Simulation summary

r2SCAN+rVV10 run on stack of α-In2Se3 (fourfold side down), α-In2Se3 (fourfold side down) and α-In2Se3 (fourfold side up) (bottom to top) in AbBcA CaAbC BaCcB stacking, stacking sequence read from the bottom up, capital letters denote anions (remark: not checked against measurements) finished: fixed lattice constant (a = a_monolayer) = 4.028 angstrom, magnitude of the electrostatic potential step across a lone α-In2Se3 layer on this lattice = 1.364 V
transition-state theory on r2SCAN+rVV10 run on non-crystalline SiO₂ with 4.1 surface OH groups per square nanometer, reaction O-H* + Hf(NMe2)4 → O-Hf(NMe2)3* + HNMe2 (Hf(NMe2)4 = tetrakis(dimethylamido)hafnium) at a full inhibitor layer of pivalic acid (bound by tBuCOOH + OH* → C5H9O2* + H2O; 2.8 per nm²), at a gas pressure of 10 Pa, in a 1.45 nm² simulation cell (remark: not checked against measurements; an unconfirmed saddle; one patch of a glass that a learned potential made; the slab has a lower form; with estimated vibrations) finished: log10 of the net turnover frequency in s⁻¹ at 150 °C, neglecting competing reactions = -5.6, log10 of the net turnover frequency in s⁻¹ at 250 °C, neglecting competing reactions = -6.0, log10 of the net turnover frequency in s⁻¹ at 350 °C, neglecting competing reactions = -6.2
RPBE//rev-vdW-DF2 run on reaction Ru(C6H6)(chd)* → Ru(cyclo[CCHCHCHCHCH])(chd)* + H* on Ru(0001) precovered with 5.0 O per nm², 1.59 nm² cell, chd: 1,3-cyclohexadiene (remark: any barrier to entering the layer is left out) finished: energy of the activated complex relative to the reactant in the gas phase = 0.90 eV
B2GP-PLYP-D3(BJ)//ωB97X-D3(BJ) run on gas-phase dissociative ionization e⁻ + GeMeF3 → GeMeF2 + F⁺ + 2 e⁻ (remark: not checked against measurements) finished: thermochemical threshold at 0 K = 22.90 eV
r2SCAN with HSE06 band edges run on MgAl2O4 spinel (space group Fd-3m), Hf on Mg's site (remark: such peaks were too low in GaN) finished: luminescence band maximum for radiative capture of a hole by the defect with charge +1 = 4.30 eV
rev-vdW-DF2 run on the reaction Ru(dmbd)(CO)2* → Ru(CO)2* + dmbd* on Ru/Si-terminated CsCl-type RuSi(110), dmbd: 2,3-dimethylbutadiene (remark: the saddle has no imaginary mode on a rigid slab) finished: Ru–C distance in the transition state, breaking bond = 2.27 angstrom, q_ads(TS), net Bader charge = -0.85 e, ZPE correction to Ea,fwd = -0.07 eV
DFT (PBEsol) run on V lattice-matched in-plane to an Mg(0001) substrate (remark: the same calculation in r2SCAN+rVV10 missed its lab check on wetting; a layer relaxed to another structure in this method) finished: energy per atom to add ML 2, referenced to strain-free bulk metal = -0.19 eV, energy per atom to add ML 3, referenced to strain-free bulk metal = 0.90 eV
RPBE//rev-vdW-DF2 run on Mo(C₂H₅)I₃(a) → MoI₃(a) + C₂H₅(a) on the molybdenum (110) surface (remark: the barrier may be too low, as DFT didn't follow the whole path) finished: activation energy (Ea) relative to the adsorbed reactant state = 0.45 eV
ωB97M-V//ωB97X-D3(BJ) run on the gas-phase ion-pair formation e⁻ + CoCl2(NCMe) → CoCl2⁻ + MeCN⁺ + e⁻, NCMe: acetonitrile (remark: not checked against measurements) finished: thermochemical threshold at 0 K = 10.18 eV
r2SCAN-D4//ωB97X-D3(BJ) run on dissociative electron ionisation of an isolated AlH(OH) molecule into AlH⁺, neutral OH and 2 outgoing electrons (remark: not checked against measurements) finished: thermochemical threshold at 0 K = 12.27 eV
TASK run on an O vacancy near the interface of amorphous SiO2 on amorphous InGaZnO4 (model 2), 6.6 Å into the amorphous InGaZnO4 from interface 1 (remark: one site in one model; a metastable level in HSE06; the glass itself may hold the carrier; a nearby site is lower; a lower state of another sort isn't counted; a lower structure may be missing; the same calculation in HSE06 missed its lab check) finished: Et − Ev (+2/+1), a-InGaZnO₄ = 1.84 eV
r2SCAN+rVV10 run on isolated Al₂O₃(001) slab of 6 cation layers built from the θ phase (C2/m), Miller indices based on a 11.8 × 2.9 × 5.6 Å unit cell, relaxed in-plane lattice constants, areas taken before relaxation, unpassivated (remark: not checked against measurements; the film left that phase as it relaxed, and what it became depends on the search) finished: surface excess energy per unit area relative to the parent crystal, averaged over both sides = 2.143 J/m^2, energy relative to the bulk α (corundum, R-3c) phase = 457.9 meV per cation, magnitude of the vacuum-level step across the film = 0.01 eV
hybrid DFT (HSE06) run on substitutional Cd on the Ga site in freestanding GaSe monolayer (remark: a lower bound, as the guest's own compounds aren't counted; not checked against measurements) finished: uncharged-defect formation energy (Ga-rich, μ_Cd from bulk hcp Cd) = 1.28 eV, uncharged-defect formation energy (Se-rich, μ_Cd from bulk hcp Cd) = -0.14 eV
ωB97M-V//ωB97X-D3(BJ) run on the gas-phase dissociation CF3CHFCHF2⁺ → CF3CHF⁺ + CHF2, parent molecule: 1,1,1,2,3,3-hexafluoropropane (remark: not checked against measurements) finished: D(0 K) = 1.72 eV
HSE06 on r2SCAN geometries run on InAs (space group F4̄3m), intrinsic SF on (111), εzz = −3% (z ∥ plane normal), enthalpy at the corresponding fixed σzz (remark: the cell has little or no gap) finished: potential energy offset for electrons across the fault, cation-face side minus anion-face side = 0.036 eV
binary-encounter-Bethe (BEB) theory on Hartree-Fock orbitals with an ωB97M-V threshold run on gaseous BMe2(OSiMe3), name: dimethyl(trimethylsiloxy)borane (remark: not checked against measurements) finished: Maxwell-averaged electron ionisation rate coefficient ⟨σv⟩ at Te = 2 eV = 2.7e-16 m³/s, Maxwell-averaged electron ionisation rate coefficient ⟨σv⟩ at Te = 3 eV = 2.7e-15 m³/s, Maxwell-averaged electron ionisation rate coefficient ⟨σv⟩ at Te = 5 eV = 2.1e-14 m³/s, Maxwell-averaged electron ionisation rate coefficient ⟨σv⟩ at Te = 10 eV = 1.3e-13 m³/s
RPBE//rev-vdW-DF2 run on the reaction Al(Me-amd)I2* → AlI2* + Me-amd* on Al/Ir-terminated IrAl(110), Me-amd: N,N'-dimethylacetamidinate (remark: an adsorbate has partly split) finished: activation energy (Ea) relative to the adsorbed reactant state = 0.19 eV
rev-vdW-DF2 run on an adlayer of atomic Rh on Rh(111), 1.01 nm² cell (remark: lies above a mixture of thinner and denser layers in rev-vdW-DF2) finished: work function at a coverage of 9.9 per nm² = 5.02 eV, Δq_Bader per adsorbate (mean, negative for electron gain) at 9.9 nm⁻² = -0.04 e, work function at a coverage of 11.9 per nm² = 5.19 eV, Δq_Bader per adsorbate (mean, negative for electron gain) at 11.9 nm⁻² = -0.04 e, work function at a coverage of 13.9 per nm² = 5.28 eV, Δq_Bader per adsorbate (mean, negative for electron gain) at 13.9 nm⁻² = -0.04 e
r2SCAN+rVV10//rev-vdW-DF2 run on an adlayer of Cp on Si-terminated C54-TiSi2(111), 1.82 nm² cell (remark: not checked against measurements) finished: mean formation energy per adsorbate at 5.0 per nm², against CH₄(g) and H₂(g) = 6.74 eV
LAK on r2SCAN geometries run on a-In–Ga–Zn–O with cation ratio In:Ga:Zn = 2:1:1, O atom (bonded to 1 In, 1 Ga and 1 Zn; 3.02 Å from the defect) at an O vacancy holding one H (charge +1; as H on metal; the missing O was bonded to 1 In, 1 Ga and 1 Zn; nearest metals Ga at 1.7 Å, Zn at 2.1 Å, In at 2.1 Å, In at 3.6 Å and In at 3.8 Å) (remark: such values missed their lab check; a learned potential made the glass) finished: ¹⁷O quadrupolar coupling constant C_Q = 5.57 MHz
r2SCAN+rVV10 run on amorphous Ta2O5, one Ar atom, at one cell's lowest site, centred 3.22 Å from the nearest atom of the undisturbed glass, closest contact Ar to O 3.23 Å (remark: not checked against measurements; a learned potential made the glass) finished: energy of solution from the gas phase (negative if energetically favourable) = -0.35 eV, zero-point energy correction to the solution energy = 0.01 eV
hybrid DFT (HSE06) run on 2H-MoSe₂, interstitial fluorine (remark: a lower state may be missing; this method missed its lab check) finished: highest stable charge state = 0.00 e, lower limit of the stable charge states = -1 e
HSE06 ΔSCF on r2SCAN geometries run on amorphous InGaZnO₄ with a low mass density of 5.53 g cm⁻³, Zn atom (with a share of the trapped electrons; neighbours O at 1.96, 2.06 and 2.12 Å; nearest metal Ga at 2.55 Å; 1.65 Å from the defect) at an O vacancy (charge 0; the missing O was bonded to 2 In, 1 Ga and 1 Zn; nearest metals Ga at 1.4 Å, Zn at 1.6 Å, In at 2.5 Å, In at 2.9 Å and Ga at 3.1 Å) (remark: not checked against measurements; a learned potential made the glass) finished: Zn 2p binding energy relative to the average for zinc in the defect-free film = -0.01 eV
r2SCAN+rVV10 run on N,N'-diisopropylacetamidine adsorbed on bare Cu(111), molecular adsorption, coverage 0.67 nm⁻² finished: adsorbate charge state from Bader charge analysis (net charge, electron gain negative) = 0.07 e, ΔΦ_ads = -1.50 eV
r2SCAN+rVV10 run on cerium-doped Pca2_1 ZrO₂ (12.5% of cation sites) with the dopants filling neighbouring cation planes perpendicular to the polar c axis successively, Zr₂₈Ce₄O₆₄ periodic cell, no epitaxial constraint, relaxed lattice (remark: not checked against measurements) finished: ε∞ (mean) = 5.30
ωB97M-V/SMD//B3LYP-D4 run on third intermediate in the aqueous cleavage of the Si-O bond of Si(OSiH3)2F-OSiH3 (a cluster model of SiO2) by F⁻ with NH4⁺, 3 further explicit waters, etchant at 1 mol/L, its parts already together, associative path; at this point: adduct finished: Si(central)–O(leaving) Wiberg index = 0.54, intrinsic atomic orbital partial charge on the central silicon atom = 1.88 e, leaving O atom charge (IAO) = -1.01 e
r2SCAN ΔSCF on r2SCAN+rVV10 geometries run on Si(100)-(2×1):H,OH with one of each on every dimer and all OH along the same edge of the row, surface O atom (bonded to Si, and to Al of the adsorbate; level with the adsorbate-free surface's top heavy atom; one of 2 alike) beside the adsorbed product of the step O-H* + O-AlCl2* → (O)2AlCl* + HCl (earlier: AlCl3 monomer binds at O-H and loses Cl as HCl), adsorbate coverage of 0.85 per nm² (remark: its lab check passed, but had no case like this; the product may have lower forms) finished: EB(O 1s) (adsorbate-free surface E_vac = 0, calibrated to one experimental line) = 535.70 eV
hybrid DFT (HSE06) run on FE-phase ZrO₂ (Pca21) with [Sr] = 6.25% of cation sites, compensating [V_O] = 3.12% of O sites and the dopants filling consecutive cation c-planes one by one, fully relaxed Zr₃₀Sr₂O₆₂ supercell, single-domain, x_1 along the long axis and x_3 along P, with P referenced to fluorite (remark: not checked against measurements) finished: e31 piezoelectric coefficient = -1.10 C m⁻², e32 piezoelectric coefficient = -2.00 C m⁻², e15 piezoelectric coefficient = -0.24 C m⁻², e24 piezoelectric coefficient = 0.57 C m⁻²
LAK on r2SCAN geometries run on amorphous Ga-Zn-O with Ga:Zn = 1:2, O atom (bonded to 1 Ga and 3 Zn; 3.66 Å from the defect) at an O vacancy holding one H (charge -1; as H on metal; the missing O was bonded to 4 Zn; nearest metals Zn at 1.6 Å, Zn at 1.8 Å, Zn at 1.9 Å, Zn at 2.1 Å and Zn at 2.9 Å) (remark: such values missed their lab check; a learned potential made the glass; it may ionize in a larger cell; metals trap two of the electrons, and in HSE06 such forms are almost never as stable as charge +1) finished: ¹⁷O quadrupolar coupling constant C_Q = -3.71 MHz
LAK on r2SCAN geometries run on a-In–Ga–Zn–O with cation ratio In:Ga:Zn = 5:1:6, O atom (bonded to 2 In, 1 Ga and 1 Zn; 3.32 Å from the defect) at interstitial H (charge +1; as a hydroxyl; nearest metals Zn at 2.2 Å, Zn at 2.5 Å, In at 2.6 Å, In at 2.7 Å and Ga at 2.9 Å) (remark: such values missed their lab check; a learned potential made the glass) finished: ¹⁷O quadrupolar coupling constant C_Q = -2.68 MHz
r2SCAN-D4//ωB97X-D3(BJ) run on gas-phase ion-pair formation e⁻ + Te(SiMe3)Cl → Te(SiMe3)⁺ + Cl⁻ + e⁻ (remark: not checked against measurements) finished: thermochemical threshold at 0 K = 6.91 eV
r2SCAN+rVV10 run on bare TiN(100), reaction SiMe3(NEt2) → SiMe3* + NEt2* (SiMe3(NEt2) = (diethylamino)trimethylsilane), 1.16 nm² cell (remark: this method missed its lab check on barriers) finished: surface reaction barrier starting from the adsorbed state = 1.40 eV, ΔETS (vs. separated reactants) = 0.38 eV